| formula | space group | case | theory | remark | DOS near EF (about ±0.4 eV) [states/eV per atom] |
|---|---|---|---|---|---|
| Zr2CrTiMn2 | Cmcm | - | HISS | doubtful: it relaxed to a cell whose proportions differ from the given one's by over 8% | 0.461 |
| LaRh2B2N | I4/mmm | neutral boron on the rhodium site (B_Rh), simulation box of 30 atoms | r2SCAN meta-GGA | - | 0.238 |
| W2MoReS8 | Imm2 | bismuth at the tungsten position (Bi_W), 1 out of 4 | HISS | - | 0.230 |
| W5Mo7 | P2/m | neutral Mo vacancy (site 3 of 4), 24-atom cell | HSE06 hybrid DFT | - | 0.426 |
| Pt2Al3 | P-3m1 | Zn substituting for Pt, 1 in 18 | DFT (PBEsol) | - | 0.179 |
| SrCa2ZnN | Pmmm | - | optB88-vdW | - | 0.708 |
| Ba2Mg6Ge3 | P31m | neutral Ba vacancy, 33-atom cell | DFT (PBEsol) | - | 0.387 |
| Ni2CuTe4S2 | Cm | - | HISS+SOC | - | 0.411 |